Simulation summary

[TASK] Si on Hf's site near the interface of HfO2 on Si(001), 2.9 Å into the amorphous HfO2 from interface 2, the lower (001) face of Si against HfO2, at a site bonded to 6 O (remark: one site in one model; shallow levels aren't counted; includes a wider rearrangement of the stack): stable charge state throughout the Si band gap = 0.00 e
[HSE06] (Si2O)≡B in place of (Si2O)≡Si• near the SiO₂/Si(001) interface, 1.3 Å into the Si from interface 1 (remark: one site in one model; shallow levels aren't counted): stable charge state throughout the Si band gap = 0.00 e